melt-quenched amorphous InGaZnO4 (quench rate 270 K/ps), O atom (bonded to 1 In and 2 Ga; 3.03 Å from the defect) at interstitial H (charge +1; as a hydroxyl; nearest metals Zn at 2.4 Å, Zn at 2.6 Å, In at 2.7 Å, Ga at 3.0 Å and In at 3.0 Å)
functional: r2SCAN
remark: not checked against measurements; a learned potential made the glass; includes a lasting rearrangement of the glass; without the cell's charged background, about 0.2 eV higher per unit of positive charge; with the core hole its sign may differ
initial-state ΔBE(O 1s) vs. the O mean in the defect-free film: 0.34 eV
O 1s binding energy shift in the initial-state approximation, relative to the same atom without the defect: -0.04 eV